Computed values

formula; space group; case; functional; remark; result
trigonal As2CaO6; P-31m; -; r2SCAN; -; formation energy -1.9 eV/atom
Pt6SbAsTe2; R3m; spin-orbit: if heavy; the Boltzmann equation for a metal (on r2SCAN's electron-phonon coupling, with PBEsol's spin-orbit correction); -; "phonon-limited resistivity at 300 K in r2SCAN, with any correction for spin-orbit coupling 23.37 μΩ cm; phonon-limited resistivity at 300 K along the best direction 16.59 μΩ cm; ratio of the highest to the lowest resistivity by direction 7.71; mean free path of electrons at 300 K in r2SCAN, with any correction for spin-orbit coupling 7.9 nm; Drude lifetime of the electrons at 300 K in r2SCAN, with any correction for spin-orbit coupling 12.2 fs; resistivity at 300 K of a square wire 8 nm wide in r2SCAN, with any correction for spin-orbit coupling 28.2 μΩ cm"
orthorhombic Ag2GeTe3; Cmc2_1; temperature: 300; Boltzmann equation in PET-MAD, on a structure that the potential relaxed and DFT didn't; -; "share of the lattice thermal conductivity that is tunnelling between modes at 300 K by the Boltzmann equation in a learned potential 12.67 %; share of the heat-carrying phonons' scattering that is by four-phonon collisions at 300 K by the Boltzmann equation in a learned potential 21.6 %; free path beyond which half of the heat is carried at 300 K by the Boltzmann equation in a learned potential 28.7 nm; lattice thermal conductivity along a at 300 K by the Boltzmann equation in a learned potential 0.62 W/(m K); lattice thermal conductivity along b at 300 K by the Boltzmann equation in a learned potential 0.77 W/(m K); lattice thermal conductivity along c at 300 K by the Boltzmann equation in a learned potential 0.71 W/(m K)"
orthorhombic CoScSi; Pnma; -; r2SCAN; -; "largest atomic moment 0.62 μB; magnetisation 0.00 T; size of the spin polarisation at Fermi level 0.00 %; lead of parallel spins over the best other order -8 meV per magnetic atom"
monoclinic AlBr6Sc; C2; -; r2SCAN+rVV10; -; magnetic moment 0.0 μB/atom
orthorhombic Cu6Ga6Mg; Immm; -; r2SCAN; -; bulk modulus 112 GPa
hexagonal copper monosulfide; -; -; r2SCAN; -; contrast of the reflectance between polarisations at 555 nm 21 points
monoclinic B2C2Mg3O12Si; C2; -; r2SCAN+rVV10; -; bulk modulus 160 GPa
tetragonal Be2SSe; I-42d; temperature: 300; Boltzmann equation in PET-MAD, on a structure that the potential relaxed and DFT didn't; -; "share of the lattice thermal conductivity that is tunnelling between modes at 300 K by the Boltzmann equation in a learned potential 0.37 %; share of the heat-carrying phonons' scattering that is by four-phonon collisions at 300 K by the Boltzmann equation in a learned potential 4.0 %; free path beyond which half of the heat is carried at 300 K by the Boltzmann equation in a learned potential 228.1 nm; lattice thermal conductivity along a at 300 K by the Boltzmann equation in a learned potential 53.27 W/(m K); lattice thermal conductivity along b at 300 K by the Boltzmann equation in a learned potential 53.27 W/(m K); lattice thermal conductivity along c at 300 K by the Boltzmann equation in a learned potential 54.25 W/(m K)"
tetragonal silicon dicarbodiimide (Si(CN2)2); P-4n2; -; rev-vdW-DF2; -; volume 17 Å³/atom
AgBS2; I-42d; carriers: both; a model fitted to full electron-phonon transport (PBEsol, on bands fitted to HSE06's, with spin-orbit coupling); -; "best power factor with electrons, as a mean over directions, by a model fitted to full matrix elements 9.5 μW/(cm K²); best power factor with holes, as a mean over directions, by a model fitted to full matrix elements 26 μW/(cm K²)"
tetragonal AlIr4Sc2Zn; P4/mmm; spin-orbit: if heavy; Eliashberg theory (on r2SCAN's linear response, with PBEsol's spin-orbit correction); -; "superconducting temperature by isotropic Eliashberg theory in r2SCAN, with any correction for spin-orbit coupling 0.0 K; superconducting temperature by anisotropic Eliashberg theory in r2SCAN, with any correction for spin-orbit coupling 0.0 K; electron-phonon coupling λ in r2SCAN, with any correction for spin-orbit coupling 0.17; logarithmic mean energy of the phonons that couple in r2SCAN, with any correction for spin-orbit coupling 16.5 meV; Sommerfeld coefficient γ in r2SCAN, with any correction for spin-orbit coupling 6.93 mJ/(mol K²); product of λ and the phonons' mean square energy 84 meV²"
rhombohedral Cu2LaO4Sm; R-3m; -; HSE06; 4f moments left out; magnetic moment 0.0 μB/atom
monoclinic C5Ga2Mg2N10; C2/m; -; r2SCANh; -; "theoretical least direct gap 3.28 eV; theoretical band gap with spin-orbit coupling 2.89 eV; density 3.07 g/cm³; energy above competing phases 143 meV/atom"
monoclinic AlCu3GeS5; P2_1; (10-2)-oriented surface; r2SCAN; may be polar; surface energy 0.4 J/m2
hexagonal N2Ti3Zn; P6_3/mmc; (10-11)-oriented surface; r2SCAN; -; surface energy 1.9 J/m2
orthorhombic K2Mo3O12Re; Fmmm; -; PBEsol; -; resistivity at 300 K of a square wire 8 nm wide 20.1 μΩ cm
rhombohedral N2ThZn; R-3m; -; HSE06; -; magnetic moment 0.0 μB/atom
hexagonal MgS2Sb2Se2; P6_3mc; -; r2SCAN; -; electronic permittivity 11.58
rhombohedral chromium(III) borate (CrBO3); R-3c; temperature: 300; r2SCAN; without scattering by spins; "lattice thermal conductivity in its best direction at 300 K by the Boltzmann equation in r2SCAN 50.75 W/(m K); mean lattice thermal conductivity with one isotope of each element at 300 K by the Boltzmann equation in r2SCAN 50.10 W/(m K); lattice thermal conductivity along a at 300 K by the Boltzmann equation in r2SCAN 50.75 W/(m K); lattice thermal conductivity along b at 300 K by the Boltzmann equation in r2SCAN 50.75 W/(m K); lattice thermal conductivity along c at 300 K by the Boltzmann equation in r2SCAN 45.48 W/(m K)"
Ca4NiO5; C2/m; -; r2SCAN; -; "density 3.90 g/cm³; energy above competing phases 62 meV/atom; cohesive energy 5.47 eV/atom"
orthorhombic IrY2Zr; Pnma; -; r2SCAN; the magnetic order is undecided; magnetic moment 0.1 μB/atom
chalcopyrite zinc germanium nitride; -; temperature: 300, mass of: N, mass: 3.0; Boltzmann equation in the hybrid HSE06, with N's mass set to 3; -; "share of the lattice thermal conductivity that is tunnelling between modes at 300 K by the Boltzmann equation in HSE06, with one element's mass changed 0.33 %; share of the heat-carrying phonons' scattering that is by four-phonon collisions at 300 K by the Boltzmann equation in HSE06, with one element's mass changed 2.2 %; free path beyond which half of the heat is carried at 300 K by the Boltzmann equation in HSE06, with one element's mass changed 415.0 nm; lattice thermal conductivity along a at 300 K by the Boltzmann equation in HSE06, with one element's mass changed 76.34 W/(m K); lattice thermal conductivity along b at 300 K by the Boltzmann equation in HSE06, with one element's mass changed 76.34 W/(m K); lattice thermal conductivity along c at 300 K by the Boltzmann equation in HSE06, with one element's mass changed 88.99 W/(m K)"
rhombohedral thallium antimony telluride (TlSbTe2); R-3m; (0001)-oriented surface; r2SCAN+rVV10; -; surface energy 0.3 J/m2
hexagonal BBeHf; P-6m2; -; optB86b-vdW; -; "density 9.80 g/cm³; energy above competing phases 8 meV/atom; states at Fermi level 0.33 per eV per atom"
Ta2VB2; P4/mbm; (211) surface; r2SCAN; -; surface energy 3.6 J/m2
monoclinic Cu2O4Sc; C2/c; -; r2SCAN+U; -; formation energy -1.8 eV/atom
orthorhombic beryllium silicon nitride; Pna2_1; (120)-oriented surface; r2SCAN; -; surface energy 2.5 J/m2
monoclinic Cr2Nb3O12Sc; P2/c; -; r2SCAN; -; "largest atomic moment 2.40 μB; magnetisation 0.00 T; lead of parallel spins over the best other order -2 meV per magnetic atom"
BaMgPt2O6; P63/mcm; temperature: 300; Boltzmann equation in PET-MAD, on a structure that the potential relaxed and DFT didn't; -; "share of the lattice thermal conductivity that is tunnelling between modes at 300 K by the Boltzmann equation in a learned potential 2.03 %; share of the heat-carrying phonons' scattering that is by four-phonon collisions at 300 K by the Boltzmann equation in a learned potential 4.6 %; free path beyond which half of the heat is carried at 300 K by the Boltzmann equation in a learned potential 24.8 nm; lattice thermal conductivity along a at 300 K by the Boltzmann equation in a learned potential 12.61 W/(m K); lattice thermal conductivity along b at 300 K by the Boltzmann equation in a learned potential 12.61 W/(m K); lattice thermal conductivity along c at 300 K by the Boltzmann equation in a learned potential 2.26 W/(m K)"
BeSi2O5; Ccc2; -; r2SCAN; -; magnetic moment 0.0 μB/atom
trigonal AlGeO3; P-31m; temperature: 300; Boltzmann equation in the hybrid HSE06; -; "mean lattice thermal conductivity at 300 K by the Boltzmann equation in HSE06 44.95 W/(m K); lattice thermal conductivity in its worst direction at 300 K by the Boltzmann equation in HSE06 33.78 W/(m K); ratio of the best direction's lattice thermal conductivity to the worst's at 300 K by the Boltzmann equation in HSE06 1.50; mean width of the phonons, as a share of their frequency, at 300 K by the Boltzmann equation in HSE06 0.60 %"